DFT results

Compound & Symmetry & Case & Theory & Remark & Mean distance to the nearest neighbour [Å] & Distance between the film's outermost nuclei [Å] & Shortest distance between two atoms [Å] \\
\hline
vanadium(II) selenide (VSe) & P6$_{3}$/mmc & (11$\bar{2}$0) surface plane, 5.5 Å film & DFT (PBEsol) & not the ground state & 2.366 & 3.773 & 2.299 \\